DFT results

We ran PBEsol on HSE06 geometries on substitutional C on the O site next to an O vacancy defect in α-Al₂O₃ (charge -1, spin 1/2, about C1 symmetry, nucleus: Al with 4 O at 1.82 to 2.04 Å and 1 C at 1.88 Å, 3.63 Å from the atom with the most spin) and found that its ²⁷Al C_Q is -16.9 MHz and its net spin within the atom's Voronoi cell is 0.035 electrons.
We ran r2SCAN+rVV10 on wurtzite-structure GaN with 16.7% of its cation sites occupied by Gd (zero pressure, one Ga₄₀Gd₈N₄₈ SQS) and found that its volume per cation site is 24.69 Å3, its c/a lattice parameter ratio is 1.601 and its mean u parameter is 0.3814.